According to r²SCAN+rVV10, a Si dangling bond (backed by two Si and one Ge, a centre of the Pb family) near the interface of SiO2 on Si0.5Ge0.5(001) pseudomorphic to Si (0.9 Å into the Si0.5Ge0.5 from interface 1, total charge 0, reaction: Si-H + HF → Si-F + H2) (remark: one path at one site in one model; not checked against measurements) has a forward barrier of 1.51 eV. According to HISS, a regular Si-N bond close to the interface between nitrided SiO2 and polar-face 4H-SiC (0.3 Å into the amorphous SiO2 from interface 1, the Si face, (0001), of 4H-SiC against nitrided SiO2, total charge 0, reaction: Si-N + NH3 → Si-NH2 + H-N) (remark: one path at one site in one model; more than one step, with one saddle converged; not checked against measurements) has a forward barrier of 3.36 eV and a reverse barrier of 0.91 eV. At the DFT-r2SCAN level, a near-interface Si dangling bond backed by three N, Si3N4 on the polar faces of Al0.25Ga0.75N (5.1 Å into the amorphous Si3N4 from interface 2, the N face, (000-1), of Al0.25Ga0.75N against Si3N4, total charge 0, reaction: Si-H → bare Si + H on a nearby anion) (remark: one path at one site in one model; not checked against measurements) shows a forward barrier of 2.08 eV, a reverse barrier of 0.62 eV and a reaction energy (final less initial state) of 1.46 eV. At the r²SCAN+rVV10 level, an O vacancy (V_O) near the interface in Al-doped HfO2 on SiO2 on Si(001) (0.8 Å into the amorphous SiO2 from interface 2, the first interface of SiO2 with HfO2, total charge 0, reaction: Si-Si + H2O → Si-OH + H-Si) (remark: one path at one site in one model; an end point may not be fully relaxed; not checked against measurements) shows a forward barrier of 1.56 eV, a reverse barrier of 2.86 eV and a reaction energy (final less initial state) of -1.30 eV.